Computed values

GFN1-xTB (tight binding) predicts that SbB4As5 (space group R3m) (remark: without LO-TO splitting) has a highest phonon wavenumber at q = 0 (without LO–TO splitting) of 725 cm-1. RPBE gives Ba2AlNbO6 (barium aluminum niobate) (space group Fm-3m, cubic) (remark: without LO-TO splitting) a highest phonon wavenumber at q = 0 (without LO–TO splitting) of 714 cm-1. DFT (LDA) gives W2ReO9 (space group Cmmm, orthorhombic) (remark: without LO-TO splitting) a highest phonon wavenumber at q = 0 (without LO–TO splitting) of 1007 cm-1. DFT-PBEsol gives Mg3Ag2Te4 (space group P-43m, cubic) (remark: without LO-TO splitting) a highest phonon wavenumber at q = 0 (without LO–TO splitting) of 256 cm-1. MACE-MPA-0 (machine-learned potential) predicts that YTe (yttrium monotelluride) (space group P-6m2, hexagonal) (remark: without LO-TO splitting) has a highest phonon wavenumber at q = 0 (without LO–TO splitting) of 145 cm-1. PET-MAD-S 1.6 (machine-learned potential) gives CsTlIBr (space group P4/mmm, tetragonal) (remark: without LO-TO splitting) a highest phonon wavenumber at q = 0 (without LO–TO splitting) of 96 cm-1. GFN1-xTB (tight binding) gives MoZrSe4 (space group P-6m2, hexagonal) ((0001)-plane biaxial strain: +2%, cell clamped out of plane) (remark: doubtful: it relaxed to a cell whose proportions differ from the given one's by over 8%; without LO-TO splitting) a highest phonon wavenumber at q = 0 (without LO–TO splitting) of 258 cm-1. DFT (LDA) predicts that a sheet of TlI (+3% biaxial strain in its plane) (remark: without LO-TO splitting) has a highest phonon wavenumber at q = 0 (without LO–TO splitting) of 100 cm-1.